{"formula": "PaNS", "sg": "P213", "case": "without spin polarization", "xc": "r²SCAN+rVV10", "bulk modulus [GPa]": 138}
{"formula": "L21 Ru2TiSn", "xc": "DFT-r2SCAN", "bulk modulus [GPa]": 225}
{"formula": "IrSi3As3", "sg": "Cm", "xc": "r²SCAN+rVV10", "bulk modulus [GPa]": 125}
{"formula": "quaternary Heusler CrFeCoGa", "sg": "F-43m", "xc": "DFT-r2SCAN", "bulk modulus [GPa]": 133}
{"formula": "TlYTe2", "sg": "R-3m", "xc": "r²SCAN+rVV10", "bulk modulus [GPa]": 36}
{"formula": "BiSb3Te6", "sg": "R3m", "xc": "r²SCAN+rVV10", "bulk modulus [GPa]": 31, "experiment": "Bi0.5Sb1.5Te3 (alloy, R-3m): bulk modulus = 43.7 GPa (initial sample before powdering, 4 mass% excess Te, ultrasonic)"}
{"formula": "CsHfF5", "sg": "C2/m", "xc": "DFT-r2SCAN", "bulk modulus [GPa]": 25}
{"formula": "LaMn2Al2B", "sg": "P4/mmm", "case": "no spin", "xc": "DFT-PBE", "bulk modulus [GPa]": 121}
{"formula": "LiOCN", "sg": "Cm", "xc": "DFT-PBE", "bulk modulus [GPa]": 24}
{"formula": "AcIr2", "sg": "Fd-3m", "xc": "DFT-r2SCAN", "bulk modulus [GPa]": 172}
{"formula": "CsNaS", "sg": "P4/nmm", "xc": "DFT-r2SCAN", "bulk modulus [GPa]": 23}
{"formula": "TlAlCrF7", "sg": "Pc", "xc": "r²SCAN+rVV10", "bulk modulus [GPa]": 50}
{"formula": "HfZrReTc3", "sg": "R3m", "xc": "DFT-r2SCAN", "bulk modulus [GPa]": 241}
{"formula": "K4Li3As7Te7O42", "sg": "P3", "xc": "r²SCAN+rVV10", "bulk modulus [GPa]": 55}
{"formula": "Lu3BiO4Cl4", "sg": "P4mm", "xc": "r²SCAN+rVV10", "bulk modulus [GPa]": 74}
{"formula": "EuRe4B4", "sg": "P42/n", "xc": "DFT-PBE", "bulk modulus [GPa]": 245}